First-principles data

compound; space group; system; theory; remark; result
GaRuSr; -; (101) thin film, film thickness ~8 Å, plane indexed on the ordered lattice, Ge replacing the outermost Ga atoms; HSE06 hybrid DFT; -; calculated energy gap 0.00 eV
Ir6TaZr; P4/mmm, tetragonal; neutral Zr-on-Ir antisite (site 1 of 2), supercell size: 32 atoms; r2SCAN meta-GGA; -; "mean radial shift ⟨Δr⟩ of the defect's first neighbours (negative if inward) 0.047 angstrom; maximum change in position of a host atom 0.138 angstrom"
SnIn2Ag12; I4/m, tetragonal; -; PET-OMat-S (machine-learned potential); -; "polycrystalline shear modulus in the Voigt-Reuss-Hill approximation 17.25 GPa; aggregate Young's modulus Y (VRH) 48.31 GPa; single-crystal elastic constant C11 96.94 GPa; single-crystal elastic constant C12 66.04 GPa; single-crystal elastic constant C13 77.45 GPa; single-crystal elastic constant C33 91.35 GPa"
Sn2Rh2Sr; P4/nmm, tetragonal; neutral Rh-on-Sn antisite (4-fold site), supercell size: 30 atoms; DFT (PBEsol); -; N(E) within ~0.4 eV of E_F 0.592 states/eV per atom
Sr3Ga3Ge2TaO14; P321; -; r2SCAN meta-GGA; -; "lattice parameter a 8.396 angstrom; unit cell dimension c 5.117 angstrom"
Ba2H3Br; P-3m1; Cl substituting for Br, 1 in 9; r²SCAN+D4; -; "calculated maximum gap around the Fermi energy 2.635 eV; calculated ε(lowest unoccupied) − ε(highest occupied) 2.635 eV"
Ti5C3P2; R-3m, rhombohedral; neutral H in an interstitial position, supercell size: 40 atoms; TASK; -; N(E) within ~0.4 eV of E_F 0.325 states/eV per atom
SbAs3Te6; P2_1/m, monoclinic; substitutional Pb on the Sb site, substituted fraction x = 1/4; DFT-LDA; doubtful: it includes the strain energy of another functional's geometry; substitutional energy -0.25 eV